Simulation summary

## langasite-type CTAS
r2SCAN results
position of the strongest Raman peak: 592 cm⁻¹
percentage share of the strongest Raman line in the spectrum's area: 17
differential Raman cross section per unit volume of the strongest line: 23 ×10⁻⁹ per cm per sr
total Raman scattering efficiency: 130 ×10⁻⁹ per cm per sr
mean optical dielectric constant: 3.09

## ScAlTeO6 (space group P-31c), 300 K
r2SCAN results
κ_ph ∥ a: 14 W m⁻¹ K⁻¹
lattice thermal conductivity κ_l in the b direction: 14 W m⁻¹ K⁻¹
κ_L,c: 11 W m⁻¹ K⁻¹

## NaCu3Te2 (space group R-3m)
r2SCAN + SOC results
remark: The undoped crystal's own electrons and holes change the coefficient by 10 μV/K or more up to 10¹⁸ per cm³ at 600 K and up to 10¹⁹ at 900 K, and the second set's often at heavier doping and lower temperature too. Those values, of which some even have their sign reversed, hang on the gap, and on giving electrons and holes the same relaxation time. r2SCAN usually makes a gap too narrow. HSE06 gives these bands a gap of 0.79 eV
intrinsic electrical conductivity divided by the relaxation time at 300 K: 0.00038 ×10¹⁸ per Ω m s
intrinsic electrical conductivity divided by the relaxation time at 600 K: 0.054 ×10¹⁸ per Ω m s
intrinsic electrical conductivity divided by the relaxation time at 900 K: 0.38 ×10¹⁸ per Ω m s

## Al2Se2S (space group Imm2), negative charge carriers (e⁻)
HSE06 + SOC results
(S²σ/τ)_max at T = 300 K subject to abs(S) ≥ 100 μV/K: 6.4 ×10¹⁰ W/(m K² s)
(S²σ/τ)_max at T = 600 K subject to abs(S) ≥ 100 μV/K: 24 ×10¹⁰ W/(m K² s)